[r²SCANh] Mg7CoGe6O21 (space group P1, No. 1), far configuration: theoretical energy gap between occupied and unoccupied states = 2.511 eV, total spin moment per cell = 2 μB, maximum local spin moment = 1.100 μB